When W2AlSi3 [P3112] (slab: large) is calculated with RPBE, the H adsorption energy (RPBE) is -0.49 eV, the Cl adsorption energy (RPBE) is -1.41 eV and the hydrogen adsorption energy minus chlorine adsorption energy calculated with the RPBE functional is 0.93 eV.
When CsIn$_3$O$_5$ [Pnma, orthorhombic] is calculated with r2SCAN, the V/N is 15.7 A^3/atom.
We ran r2SCAN+rVV10 on the (111) surface of HfTiO$_4$ [P2$_1$2$_1$2, orthorhombic] and found that its surface energy per unit area is 1.47 J m-2.
We ran PBEsol on TlBi$_{16}$Mg$_7$O$_{48}$ [Fmmm, orthorhombic] and found that its V/N is 13.0 A^3/atom.
When Ti$_5$N$_2$ [C2/c, monoclinic] is calculated with r2SCAN, the V/N is 13.1 A^3/atom.
When Na$_3$AgIn$_2$ [Fd$\bar{3}$m, cubic] is calculated with r2SCAN, the modulus of elasticity in shear is 13 GPa and the Young modulus is 33 GPa.
When LiCd2GaTe4 [I-4] is calculated with r2SCAN+rVV10, the V/N is 31.8 A^3/atom.
We ran r2SCAN on ScTiSb [P4/nmm, tetragonal] and found that its modulus of elasticity in shear is 48 GPa and its Young modulus is 123 GPa.
We ran the study of a defect (r2SCAN+rVV10, against HSE06's band edges) on interstitial H in AcOCl [P4/nmm] and found that its E$_f$(defect) at E$_F$ = (E$_V$ + E$_C$)/2 for the most favorable chemical potentials is 1.18 eV.
When the (100) surface of Sr$_5$Ti$_2$N$_6$ [P$\bar{1}$, triclinic] is calculated with r2SCAN, the surface energy per unit area is 0.89 J m-2.
When a neutral missing lanthanum atom in La$_2$GeS$_5$ [P2$_1$/c, monoclinic] (in the lanthanum-rich limit) is calculated with r2SCAN, the defect formation energy is 8.47 eV.
When ScMoO$_4$ [P2/c, monoclinic] is calculated with r2SCAN, the largest local moment is 0.43 μ_B, the spontaneous magnetization is 0.00 T and the ferromagnetic stabilization energy relative to the lowest competing magnetic order is -5 meV per magnetic atom.
When the (31$\bar{2}$) surface of Pd$_2$Cu$_5$ [C2/c, monoclinic] is calculated with r2SCAN, the surface energy per unit area is 1.60 J m-2.
When CaAuO2 [C2/m] is calculated with the study of doping limits (r2SCAN, against HSE06's band edges), the n-type dopability limit below the conduction-band minimum (CBM) is 0.98 eV and the p-type Fermi-level pinning energy above the valence-band maximum is 1.24 eV.
We ran r2SCAN on MnSb$_2$O$_4$ [P4$_2$/mbc, tetragonal] and found that its V/N is 16.3 A^3/atom.
We ran r2SCAN+rVV10 on the (111) surface of ZrRh$_3$B [Pm$\bar{3}$m, cubic] and found that its surface energy per unit area is 2.51 J m-2.
We ran r2SCAN on Hf2Ga2Al [Fdd2] and found that its V/N is 17.5 A^3/atom.
We ran r2SCAN on Ba2MgO3 [C2/c] and found that its STH binding energy is 0.55 eV and its energy barrier for small-polaron hopping of holes is 0.18 eV.
We ran r2SCAN on a neutral missing copper atom in Cu$_2$InS$_3$ [Fdd2, orthorhombic] (in the copper-rich limit) and found that its defect formation energy is 1.50 eV.
When Hf3ZrC4 [Pm-3m] is calculated with r2SCAN+rVV10, the net magnetic moment μ is 0.00 μB per atom.
When magnesium on the indium site in ZnIn$_4$P$_4$S [R3m, rhombohedral] is calculated with a hydrogen-like model (on r2SCAN+rVV10's band mass) (remark: a hydrogen-like estimate), the depth ΔE of the deepest defect level from the closer of E$_c$ and E$_v$ is 0.05 eV and the E$_A$ − E$_V$ of the dopant is 0.05 eV.
When TmAlO$_3$ perovskite is calculated with HSE06 (remark: 4f levels left out), the theoretical energy gap is 7.89 eV.
When Al$_3$SeS$_3$ [I$\bar{4}$3m, cubic] is calculated with r2SCAN, the net magnetic moment μ is 0.00 μB per atom.
We ran r2SCAN on Pd$_5$InGe [P4/mmm, tetragonal] and found that its ρ is 10.58 g cm⁻³, its ΔE vs. competing phases is -13 meV/atom, its E$_{coh}$ is 4.34 eV per atom and its total density of states (TDOS) at E$_F$ is 0.28 per eV per atom.